First-principles data

the gas-phase ion-pair formation e⁻ + BH(OMe) → B(OMe)⁺ + H⁻ + e⁻
functional: ωB97M-V//ωB97X-D3(BJ)
remark: not checked against measurements
thermochemical threshold at 0 K: 10.52 eV

an extra Ti atom in amorphous NbN, relaxed from the largest voids, mean over sites
functional: r2SCAN
remark: a learned potential made the glass
net atomic charge of Ti at its resting site from Bader analysis: 1.49 e
atomic volume of Ti at its relaxed site from Bader analysis: 9.3 Å³
Ti magmom, relaxed site: 0.0 μB
dNN of Ti at its relaxed site: 1.99 Å

La₂B₃Cl [P6̄m2], r²SCAN geometry
functional: LAK
average Fermi velocity: 2.49 ×10⁵ m/s

a free-standing (-111) film of 5 cation layers cut from monoclinic (P21/c) HfO2, with 1 × (O replaced by 2 Cl) on each face per 44 Å² cell
functional: r2SCAN+rVV10
remark: not checked against measurements
mean cation–anion bond length in cation layer 1 (numbered from the surface, average of the two faces): 2.170 Å
mean cation–anion bond length in cation layer 2 (numbered from the surface, average of the two faces): 2.125 Å
mean cation–anion bond length in cation layer 3 (numbered from the surface, average of the two faces): 2.124 Å

Ni(OH) → Ni + OH (gas phase)
functional: B2GP-PLYP-D3(BJ)//ωB97X-D3(BJ)
remark: not checked against measurements; the double hybrid and the other functionals disagree; spin-contaminated; an electronic state is unsure
dissociation energy at 0 K: 2.55 eV

F-covered α-cristobalite SiO₂(101), 4.9 F per nm², ligand transfer F* + SOCl2 → Cl* + SOFCl, which hands Cl to a top Si atom (originally bonded to 3 O and 1 F), A = 1.63 nm² per surface cell
functional: transition-state theory on ωB97M-V//r2SCAN+rVV10 with a CCSD(T) cluster correction
remark: r2SCAN+rVV10 missed its lab check on barriers
log10(rate/s⁻¹) per free site, from the gas at 1 Torr and 150 °C: -26.4
log10(rate/s⁻¹) per free site, from the gas at 1 Torr and 250 °C: -21.2
log10(rate/s⁻¹) per free site, from the gas at 1 Torr and 350 °C: -17.6
log10 of the first-order rate constant in s⁻¹ for reaction of the adsorbed reactant at 150 °C: -18.6
log10 of the first-order rate constant in s⁻¹ for reaction of the adsorbed reactant at 250 °C: -12.8
log10 of the first-order rate constant in s⁻¹ for reaction of the adsorbed reactant at 350 °C: -8.8

SiH₂I/TaSi₂(101̄2) (Si-terminated)
functional: rev-vdW-DF2
shortest bond from adsorbate Si to surface Si: 2.32 Å
minimum bond length from adsorbed-species silicon to surface tantalum: 2.84 Å
minimum bond length from adsorbed-species hydrogen to surface tantalum: 2.00 Å
maximum Si-H bond length within the adsorbate: 1.60 Å
Si-I bond length of the adsorbed species: 2.50 Å

Ag3Sn [Pmmn], slip by [100] on (010), between atomic planes 2.40 Å apart, axes b < c < a
functional: RPBE on r2SCAN geometries
remark: not checked against measurements
γus (normal and lateral relaxation): 197 mJ/m²

rocksalt-structured ZnO with 4.17% of its cation sites taken by Li and 4.17% by Ga, fully relaxed Zn₄₄Li₂Ga₂O₄₈ supercell, one special quasi-random structure
functional: PBEsol
remark: not checked against measurements
unit-cell parameter a: 4.257 Å

interstitial H in amorphous InGaZnO4 (cooled at 270 K/ps), 168-atom sample no. 2, Fermi level at the conduction band minimum, against ½H2
functional: r2SCAN
remark: a learned potential made the glass; not checked against measurements; the trap may ionise in a larger cell; includes a lasting rearrangement of the glass
minimum formation energy across sites in the -1 charge state (O–H configuration with two electrons trapped nearby): 0.03 eV

pair of neutral Fe and Br atoms in vacuum, pair potential normalized to the Coulomb repulsion of the bare nuclei, lowest electronic state obtained
functional: scalar-relativistic r2SCAN
remark: not checked against measurements
screening function of the repulsive pair potential at 0.25 Å: 0.180
screening function of the repulsive pair potential at 0.3 Å: 0.142
screening function of the repulsive pair potential at 0.35 Å: 0.112
screening function of the repulsive pair potential at 0.4 Å: 0.0868
screening function of the repulsive pair potential at 0.45 Å: 0.0688
screening function of the repulsive pair potential at 0.5 Å: 0.0557

an intermediate of the gas-phase reaction RuCp2 + Si(OH)3(Si(OH)3) → Ru(Si(OH)3)Cp + Si(OH)3(cyclo[CHCHCHCHCH]), singlet, whose only reacting bonds are the old Ru-C and the new Ru-Si; second reactant: a molecular model of an oxygen vacancy, which is an Si-Si bond; surface modeled: silica
functional: PW6B95-D3(BJ)//ωB97X-D3(BJ)
remark: not checked against measurements
enthalpy change from the free reactants at 298 K: 14.6 kJ/mol

Mo [Im3̄m], F_Mo–O_i pair (with F off-center), pair at 2.23 Å in a cell of 108 lattice sites, no bridging host atoms, 3 Mo in the first shell of F, 5 in that of O
functional: r2SCAN
shortest O-Mo interatomic distance: 1.99 Å

pair of neutral B and W atoms in vacuum, lowest-energy electronic solution found
functional: scalar-relativistic r2SCAN
energy spacing of the two most stable electronic configurations identified at an interatomic distance of 0.15 Å: 0.84 eV
energy spacing of the two most stable electronic configurations identified at an interatomic distance of 0.2 Å: 0.26 eV
energy spacing of the two most stable electronic configurations identified at an interatomic distance of 0.25 Å: 0.35 eV
energy spacing of the two most stable electronic configurations identified at an interatomic distance of 0.6 Å: 0.69 eV
energy spacing of the two most stable electronic configurations identified at an interatomic distance of 0.7 Å: 0.15 eV
energy spacing of the two most stable electronic configurations identified at an interatomic distance of 0.8 Å: 0.26 eV

Zr(NMe2)4 adsorbed on β-Si3N4(0001) with 6.0 NH2 and 6.0 NH per nm², molecular adsorption, coverage 0.67 nm⁻²
functional: r2SCAN+rVV10
total Bader charge summed over the adsorbate atoms, net of nuclear charge: 0.02 e
ΔE_vac on adsorption: -0.04 eV

sinoite (Si₂N₂O), Fe_{Si}, charge +1, spin 3/2, about C1 symmetry, nucleus: N with 2 Si at 1.74 to 1.76 Å and 1 Fe at 1.80 Å, 1.8 Å from the atom with the most spin
functional: r2SCAN on HSE06 geometries
remark: the ground state is unsure; in a test radical the isotropic part was over 25% off the all-electron value
isotropic part of the nitrogen-14 hyperfine tensor: 1.41 MHz
axial part b of the ¹⁴N hyperfine interaction (A∥ = a_iso + 2b): 2.99 MHz